Task: estimate the HSE06 result for C10H13BiI2O2 [C2/c].
Answer: computed energy gap 3.6 eV

Q: What does r2SCAN+rVV10 give for In4I3Cl2 [C2/m]?
A: The enthalpy of formation is -0.7 eV/atom.

Task: estimate the r2SCAN result for Ba3CaGe2O6 [P-3m1].
Answer: energy separation between the two highest valence bands 1.09 eV

Task: estimate the r2SCAN+rVV10 result for Al2Se5 [I4/m].
Answer: m*_DOS (electrons) 2.2 m0, effective density of states for electrons at T = 300 K 8e+19 per cm³, gap to the next-higher conduction band 0.00 eV, effective mass of holes 1.1 m0, effective hole mass for density of states calculations 5.2 m0 and effective valence band density of states (300 K) 3e+20 per cm³